vanadium ditelluride in P-6m2, fixed MoTe2 cell by LDA → density of states within about 0.2 eV of the Fermi energy 0.502 states/eV per atom, spin polarization around the Fermi energy 0.93 %, largest single-site spin moment (m_max) 1.009 μB
copper hafnium phosphide CuHf2P3 in P-4m2 by PBEsol → density of states within about 0.2 eV of the Fermi energy 0.342 states/eV per atom, VRH shear modulus G 55.04 GPa, isotropic Young's modulus in the Voigt–Reuss–Hill (VRH) scheme 146.5 GPa, elastic modulus C11 235.2 GPa, elastic modulus C12 96.43 GPa, elastic modulus C13 103.2 GPa
indium nitride in P-6m2 by r2SCAN → density of states within about 0.2 eV of the Fermi energy 0.099 states/eV per atom
Ti-Pt-Ag compound TiPtAg in I4mm, fixed TiNiAg cell by BLYP → density of states within about 0.2 eV of the Fermi energy 0.543 states/eV per atom, average vF 3.524 10⁵ m/s
Ta-Ir compound Ta7Ir in I4/mmm by mBEEF → density of states within about 0.2 eV of the Fermi energy 0.625 states/eV per atom
Nb-Zn compound Nb2Zn in P4/nmm by HSE06 → density of states within about 0.2 eV of the Fermi energy 0.727 states/eV per atom
Heusler VFe2Ga by LDA → density of states within about 0.2 eV of the Fermi energy 0.170 states/eV per atom, average vF 2.242 10⁵ m/s
Hf-Rh-Pt compound Hf3Rh2Pt in P4/mmm by SCAN (remark: doubtful) → density of states within about 0.2 eV of the Fermi energy 0.823 states/eV per atom